The (01-12) surface plane of trigonal Sn3AsTe2 (space group No. 164) was studied in DFT (PBEsol), where its work function φ equals 4.47 eV.

Within DFT (PBEsol), the (2 0 -1) surface plane of monoclinic La2Nb12W3O37 (space group No. 12) is found to have a work function φ of 3.14 eV.

The (1 1 0) surface plane of cubic IrTe3 (space group No. 204) was studied in r2SCAN+rVV10, where its work function φ equals 4.41 eV.

The (01-12) surface plane of trigonal AgZn7Al4 (space group No. 164) was studied in DFT (r2SCAN), where its work function φ equals 4.26 eV.

The (10-17) surface plane of rhombohedral AgGa3 (space group No. 166) was studied in DFT (r2SCAN), where its work function φ equals 4.29 eV.

The (0 0 1) surface plane of orthorhombic U8VMo2Tc (space group No. 47) was studied in DFT (LDA), where its work function φ equals 4.34 eV.

Within DFT (r2SCAN), the (1 0 -1) surface plane of monoclinic Ba2RhCd (space group No. 11) is found to have a work function φ of 2.05 eV.

The (10-12) surface plane of δ-AuSn (space group No. 194) was studied in DFT (r2SCAN), where its work function φ equals 4.65 eV.

The (02-21) surface plane of rhombohedral TiTaRe2 (space group No. 166) was studied in DFT (PBEsol), where its work function φ equals 4.12 eV.

The (0001) surface plane of rhombohedral SrCu2Ga (space group No. 166) was studied in DFT (PBEsol), where its work function φ equals 2.36 eV.

The (110) surface of In3SeS3 (space group I-43m) was studied in DFT (r2SCAN), where its work function φ equals 4.40 eV.

The (1 0 3) surface plane of orthorhombic Y3SbTe2 (space group No. 71) was studied in r2SCAN+rVV10, where its work function φ equals 3.16 eV.